Simulation summary

formula	symmetry	case	method	remark	result
Ti4SnTe8	R-3m	neutral C interstitial, 26-atom cell	HSE06 hybrid DFT	-	calculated gap between filled and empty levels 0.000 eV
Ge7Si	P-4m2, No. 115	neutral germanium-site vacancy (site 3 of 4), supercell size: 32 atoms	DFT (PBEsol)	-	calculated gap between filled and empty levels 0.000 eV
C6CoCs2LiN6	Fm-3m, No. 225	neutral nitrogen-site vacancy, supercell size: 32 atoms	HISS	-	calculated gap between filled and empty levels 3.093 eV; net spin moment of the cell 1 μB; largest spin moment on one atom 0.561 μB
In3Ga3N2As4	Cm	neutral As vacancy (site 1 of 3), 36-atom cell	HSE06 hybrid DFT	-	calculated gap between filled and empty levels 0.000 eV
rhombohedral LaAlO3	R-3c	Pd substituting for Al, 1 in 8	BLYP+U	-	calculated gap between filled and empty levels 0.000 eV
AlFe2Mn	I4/mmm, No. 139	-	DFT (PBEsol)	-	calculated gap between filled and empty levels 0.028 eV
Fe2SiZr	Fm-3m, No. 225	neutral zirconium-site vacancy, supercell size: 32 atoms	AM05	doubtful: the moment doesn't fit the electron count, so bands are partly filled on this k-mesh	calculated gap between filled and empty levels 0.000 eV
HfS6Se2Sn3	C2/m, No. 12	neutral sulfur-site vacancy (next to 3 Sn), supercell size: 24 atoms	r2SCAN meta-GGA	-	calculated gap between filled and empty levels 0.000 eV